First-principles data

| Compound | Case | Theory | Remark | Result |
|---|---|---|---|---|
| TiN(111), with a full layer of O in the places of the next N, and H on one O in three, carrying the product of O-H* + CoCp2 → O-Co(C5H5)* + CpH | reaction Co(C5H5)* + H2 → CoH(C5H5)* + H* (with that H on an atom that held the fragment), surface cell area 0.93 nm², p = 10 Pa | transition-state theory on rev-vdW-DF2//r2SCAN+rVV10 | not checked against measurements; the precursor's own reaction is doubtful; the product can fall back, so it assumes a further step that takes 1 s; the reference surface isn't in its lowest form; with estimated vibrations | log10 of net reaction events per site per second at 150 °C, disregarding competing reactions -15.3; log10 of net reaction events per site per second at 250 °C, disregarding competing reactions -14.7; log10 of net reaction events per site per second at 350 °C, disregarding competing reactions -14.3; log10 of net reaction events per site per second at 450 °C, disregarding competing reactions -14.0 |
| Ru(C6H6)(chd)-exposed amorphous HfO2 (6.7 OH·nm⁻²) carrying O-Ru(C6H6)(chd·H)* from reaction with O-H* | reaction Ru(C6H6)(chd·H)* + H2 → RuH(C6H6)* + chd·H2, cell footprint 1.19 nm² | ωB97M-V//r2SCAN+rVV10 | not checked against measurements; a lower path may exist; one patch of a glass that a learned potential made; other bonds change too | E_a from the adsorbed state 0.70 eV; TS energy relative to separated reactants 0.56 eV |
| amorphous SiO2 with 4.1×10¹⁴ OH/cm² | MoO2Cl2 adsorbed on a full inhibitor layer of (dimethylamino)dimethyl(octyl)silane (bound by SiMe2(nOct)(NMe2) + H* → SiC10H23* + C2H7N; 2.8 per nm²), less one molecule per cell,, surface cell area 1.45 nm², p = 10 Pa | transition-state theory on optB88-vdW//r2SCAN+rVV10 | not checked against measurements; one patch of a glass that a learned potential made; the reference layer relaxed to a lower form; the slab has a lower form; with estimated vibrations | log10 of the equilibrium fractional coverage of the molecular (non-dissociated) precursor state at 400 °C, ignoring its reactions -8.7 |
| W(110) (clean surface) | reaction MoO2(acac)2 → MoO(acac)2* + O* (MoO2(acac)2 = bis(acetylacetonato)dioxomolybdenum) at a full inhibitor layer of acetic acid (bound by AcOH → C2H3O2* + ½ H2; 7.4 per nm²), cell footprint 1.48 nm² | optB88-vdW//r2SCAN+rVV10 | not checked against measurements; from a constrained structure, not a true saddle; the inhibitors move aside, over an unknown barrier | TS energy relative to separated reactants 3.75 eV; E_a from the adsorbed state 4.76 eV; ΔE_TS, inhibited minus uninhibited surface, each at its best site 9.21 eV |